DFT results

Compound  Symmetry  System  Method  Remark  Result
silver copper aluminum selenide AgCuAl2Se4  I-42m  (100)-oriented surface, 14.0-Å-thick slab  HSE06  -  surface formation energy 0.9 J/m^2
ordered Hf0.75Ti0.25Se2  P2/m  ultrathin sheet, thickness 1 layer  HSE06+D3  -  computed bandgap 0.9 eV
Mo3VSe7Te  Cm  ultrathin sheet, N = 2 layers  LDA  doubtful  E_vac − E_F 5.6 eV
Fe3Ge  Fm-3m  -  PET-OMat-S (machine-learned potential)  -  ΔE_f -0.1 eV/atom
ordered InSe0.5S0.5  Pmn2_1  -  mBEEF  doubtful: it includes the strain energy of another functional's geometry  ΔE_f -0.6 eV/atom
zirconium niobium aluminum carbide ZrNbAlC  P6_3mc  In substitutional on Al (In_{Al}), 1-in-8 replacement  r2SCAN+SOC  -  DOS within ~0.4 eV of E_F 0.336 states/eV per atom
barium phosphide Ba2P  Cmce  S substitutional on P (S_{P}), 1-in-8 replacement  PBEsol  -  energy of substitution -1.6 eV
ordered InP0.5As0.5  Pmm2  neutral vacant P site (Va_{P}) (site 2 of 3), 32 atoms/cell  HSE06  -  computed widest DOS gap near the Fermi level E_F 0.408 eV; computed HOMO-LUMO energy gap ΔE_HL 0.000 eV
indium bismuth antimonide In4Bi3Sb  I4mm  -  r²SCAN  doubtful: it relaxed to a cell whose proportions differ from the given one's by over 8%  volume per atom 31 Å³/atom
SrAg2SeTe  P3m1  -  MS0  -  m_h* (harmonic average over directions) 0.268 mₑ
Sc-Nb-Ru-Rh compound ScNbRuRh  F-43m  neutral Sc-on-Rh antisite (Sc_{Rh}), 32 atoms/cell  vdW-DF2  -  DOS within ~0.4 eV of E_F 0.876 states/eV per atom
Al2Si2O7  C2/m  (010)-oriented surface, 12.2-Å-thick slab  HSE06  -  computed minimum direct band gap 6.594 eV
RbGaPH  P3m1  -  PBEsol  -  volume per atom 21 Å³/atom
Zn2CdHg2Se2Te3  Cm  -  Stillinger-Weber (force field)  -  volume per atom 29 Å³/atom
Li2RaGeSe4  I-42m  neutral vacant Se site (Va_{Se}), 32 atoms/cell  DD-RSH-CAM  -  computed widest DOS gap near the Fermi level E_F 2.414 eV; computed HOMO-LUMO energy gap ΔE_HL 2.414 eV
WTi2O6  P-31m  -  PBEsol  -  bulk modulus K 251 GPa
calcium lanthanum zirconium oxide CaLa2ZrO6  P2_1/c  (010)-oriented surface, 6.0-Å-thick slab  PBEsol  -  computed bandgap 3.1 eV
In3Se2S  P3m1  -  r2SCAN+D3(BJ)  -  cell length a 3.974 Å; c 24.95 Å
CaHgSn  P63mc  (11-20) surface, 9.6 Å film  MACE-MPA-0 (machine-learned potential)  -  surface formation energy 0.7 J/m^2
gadolinium niobium oxide GdNbO4  P2/c  (010)-oriented surface, 10.9-Å-thick slab  PBEsol  -  maximum local spin moment 6.868 μB
tin cadmium mercury selenide SnCdHg2Se4  I-42m  -  HLE16  -  computed bandgap 1.0 eV
Ca-Pt-Sn compound Ca2Pt2Sn  C2/m  In substitutional on Sn (In_{Sn}), 1-in-6 replacement  r2SCAN+D3(BJ)  -  energy of substitution 0.2 eV
Fe-Pt-Pd compound Fe2PtPd  P4/mmm  (110)-oriented surface, 5.7-Å-thick slab  PBEsol  -  average nearest-neighbor distance ⟨d_NN⟩ 2.595 Å; height difference between the highest and lowest nuclei in the film 3.789 Å; shortest interatomic distance 2.535 Å
YGe2NbO8  I-4m2  Al substitutional on Ge (Al_{Ge}) (site 1 of 2), 1-in-8 replacement  TM  -  total magnetization of the cell 0.964 μB; maximum local spin moment 0.042 μB